Simulation summary

Q: What does r²SCAN give for Ba3YIn4 [P4/mmm]?
A: The Drude plasma energy ħΩ_p is 3.20 eV, the rms band velocity at the Fermi level is 4.73 ×10⁵ m/s, the ρλ is 25.2 ×10⁻¹⁶ Ω m², the minimum plasma frequency is 2.64 eV, the largest intraband plasma frequency is 3.44 eV and the ρ × λ (best axis) is 21.5 ×10⁻¹⁶ Ω m².

Q: What does r²SCAN give for AlAuSr [#187]?
A: The Drude plasma energy ħΩ_p is 5.54 eV, the rms band velocity at the Fermi level is 7.27 ×10⁵ m/s, the ρλ is 12.4 ×10⁻¹⁶ Ω m², the minimum plasma frequency is 4.92 eV, the largest intraband plasma frequency is 5.82 eV and the ρ × λ (best axis) is 12.2 ×10⁻¹⁶ Ω m².

Q: What does r²SCAN give for La3Cu4Ag2 [C2/m]?
A: The Drude plasma energy ħΩ_p is 4.56 eV, the rms band velocity at the Fermi level is 5.42 ×10⁵ m/s, the ρλ is 13.4 ×10⁻¹⁶ Ω m², the minimum plasma frequency is 3.73 eV, the largest intraband plasma frequency is 4.99 eV and the ρ × λ (best axis) is 11.2 ×10⁻¹⁶ Ω m².

Q: What does r²SCAN give for SnAg [#63]?
A: The Drude plasma energy ħΩ_p is 7.49 eV, the rms band velocity at the Fermi level is 11.7 ×10⁵ m/s, the ρλ is 10.6 ×10⁻¹⁶ Ω m², the minimum plasma frequency is 7.17 eV, the largest intraband plasma frequency is 8.01 eV and the ρ × λ (best axis) is 9.57 ×10⁻¹⁶ Ω m².